Calculated properties

Calculations on the (110) surface of NaO2Cl [C2/c] (12.9 Å film) with HISS yield a calculated minimum direct energy gap of 5.322 eV.
Calculations on the (001) surface of RbInPo [Cmcm] (11.0 Å film) with HSEsol yield a calculated minimum direct energy gap of 1.113 eV.
With HSE06, we obtain for IrSbP [P2_1/c] a calculated minimum direct energy gap of 1.464 eV and a m_h* (harmonic average over directions) of 0.335 m_e.
With HSE12+SOC, we obtain for the KNaHg2Br6 (11-20) surface [R-3] (film 7.1 angstroms in thickness) a calculated minimum direct energy gap of 4.021 eV.
With HSE06, we obtain for the NaMg2AlS4 (100) surface [I-42m] (film 15.0 angstroms in thickness) a calculated minimum direct energy gap of 3.156 eV.
With HSE06, we obtain for a (001) surface slab of NaSbS2 (about 11 Å thick, with thallium in place of the outermost sodium) a calculated minimum direct energy gap of 0.727 eV.
Calculations on an atomically thin sheet of As2O3 [C2] (2-layer stack) with r²SCAN+D3(BJ) yield a calculated minimum direct energy gap of 4.462 eV. When bulk As2O3 (monoclinic, P21/c) is measured, the band gap is 4.0 eV.
Calculations on the β-UCdO4 (010) surface (film 10.6 angstroms in thickness) with SOGGA yield a calculated minimum direct energy gap of 2.006 eV.